Task: estimate the r²SCAN+rVV10 result for trigonal RbGd₃O₄F₂ (P3̄m1, trigonal) (remark: the magnetic order is undecided).
Answer: net magnetization 0.7 μB per atom

Q: What does r²SCAN give for orthorhombic Be₇Se₂I₁₀ (C222, orthorhombic)?
A: The mass per unit volume is 4.61 g/cm^3, the E_hull (compound itself excluded from the hull) is 53 meV/atom and the cohesive energy is 3.00 eV per atom.

Task: estimate the HSE06 result for orthorhombic Tl₂Pt₃S₄ (Immm, orthorhombic).
Answer: theoretical energy band gap 0.8 eV

Q: What does isotropic Eliashberg theory in PBEsol give for hexagonal BaCdSi (P6̄m2, hexagonal)?
A: The superconducting critical temperature T_c from the isotropic Eliashberg equations is 0.2 K.

Q: What does r²SCAN+U give for Ni5MnO8 (C2/m)?
A: The maximum atomic magnetic moment μ_max is 2.65 Bohr magnetons, the saturation magnetisation μ_0M_s is 0.25 T and the energetic preference for ferromagnetism over the lowest-lying alternative ordering is -52 meV per magnetic atom.

Q: What does r²SCAN+rVV10 give for orthorhombic KCuThS₃ (Cmcm, orthorhombic)?
A: The volume per atom is 24 Å^3/atom.

Task: estimate the HSE06 result for CsCr3O8 (P-3m1).
Answer: theoretical smallest direct band-gap energy E_g,dir 3.38 eV and mass per unit volume 3.31 g/cm^3

Q: What does r²SCAN+rVV10 give for orthorhombic PbPoS₃ (Pnma, orthorhombic)?
A: The net magnetization is 0.0 μB per atom.

Q: What does r²SCAN give for monoclinic KLaZr₂S₆ (C2/m, monoclinic)?
A: The mass per unit volume is 3.02 g/cm^3, the E_hull (compound itself excluded from the hull) is 27 meV/atom and the cohesive energy is 5.34 eV per atom.

Task: estimate the r²SCAN+rVV10 result for tetragonal TlCl₂ (I4/mcm, tetragonal).
Answer: net magnetization 0.0 μB per atom

Q: What does r²SCAN+D4 give for Si(NH3)H3I (R3m)?
A: The volume per atom is 20 Å^3/atom.

Task: estimate the r²SCAN+rVV10 result for orthorhombic PbTeS₃ (Pnma, orthorhombic).
Answer: volume per atom 25 Å^3/atom